* Ti3Ir2NiAl3 (space group P-62m), +4.5% equibiaxial strain in (0001): DFT-PBEsol density of states within about 0.2 eV of the Fermi level 0.677 states/eV per atom, energy relative to the unstrained cell 55.40 meV/atom, mean in-plane stress, positive in tension 12.59 GPa